r2SCAN+rVV10 run on TiMoSeTe3 (space group C2/m), sheet, 2 layers finished: average DOS within approximately ±0.2 eV of the Fermi level = 0.621 states/eV per atom
DFT-LDA run on Fe1 Ni1 O6 Sr2 (space group Fm-3m) finished: average DOS within approximately ±0.4 eV of the Fermi level = 0.633 states/eV per atom, maximum spin magnetic moment on a single atom = 2.438 μB
DFT (PBEsol) run on O8 Pb1 Zr3 (space group I-42m), neutral zirconium monovacancy (8-fold site), 24 atoms per supercell finished: total magnetic moment per cell = 4 μB, maximum spin magnetic moment on a single atom = 0.531 μB
DFT (PBEsol) run on C1 Hf2 Sn1 (space group R-3m), vanadium-for-hafnium substitution, substitution level 1/14 finished: average DOS within approximately ±0.4 eV of the Fermi level = 0.503 states/eV per atom
DFT (PBEsol) run on Hg1 Mg2 Se1 Te4 Zn2 (space group Cm) finished: mean separation ⟨d⟩ between zinc and its 4 closest neighbors = 2.617 Å, mean separation ⟨d⟩ between magnesium and its 4 closest neighbors = 2.738 Å
DFT (PBEsol) run on Hf5Zn3 (space group P4/mmm), (110) surface, 6.8 Å film finished: average DOS within approximately ±0.2 eV of the Fermi level = 0.985 states/eV per atom
hybrid DFT (HSE06) run on Cs3 H5 Pt1 (space group P4/mbm), silver-for-platinum substitution, substitution level 1/4 (remark: doubtful: it includes the strain energy of another functional's geometry) finished: ΔE_sub = 3.43 eV
r2SCAN+D3(BJ)-ATM run on Al3 N7 Sc4 (space group Cm), neutral aluminum monovacancy (site 1 of 3), 42 atoms per supercell (remark: doubtful: the moment doesn't fit the electron count, so bands are partly filled on this k-mesh) finished: total magnetic moment per cell = 1.983 μB, maximum spin magnetic moment on a single atom = 0.311 μB
r2SCAN+D3(BJ) run on Nb1 S7 Se1 W3 (space group P3m1), neutral tungsten monovacancy (site 1 of 3), 36 atoms per supercell finished: mean radial displacement of the defect's first coordination shell (positive outward) = 0.009 Å, max. displacement of host atoms = 0.127 Å
DFT (r2SCAN) run on Au1 In4 Ni2 (space group R-3m), (10-11) surface plane, d_slab = 10.7 Å finished: work function Φ = 4.02 eV
hybrid DFT (HSE06) run on Bi1 Br1 O2 Sr1 (space group P21/m), (010) surface plane, d_slab = 4.2 Å finished: E_surf = 0.38 J m-2
GFN1-xTB (tight binding) run on WSi4C5 (space group R3m) (remark: doubtful: the cell's symmetry or starting geometry may have kept it from a lower structure) finished: average DOS within approximately ±0.4 eV of the Fermi level = 0.182 states/eV per atom